thermal ALD of W on W(110) using W(CH₃)₆ and HCHO, doses: 10 Pa for 2 s then 100 Pa for 10 s, with 5 s purges | a mean-field microkinetic model on rev-vdW-DF2 (worse than guessing on published processes) (remark: this model missed its lab check; the model has no sink for the precursor's carbon, so any that stays limits growth; saturation is unsure, as dense layers rebuild the surface; no growth of W, with solid C favoured; that may be false, as this functional puts deposition too far uphill) | net W loading per cycle at T = 100 °C 0.00 atoms/nm² | net W loading per cycle at T = 200 °C 0.00 atoms/nm² | net W loading per cycle at T = 300 °C 0.00 atoms/nm² | net W loading per cycle at T = 400 °C 0.00 atoms/nm²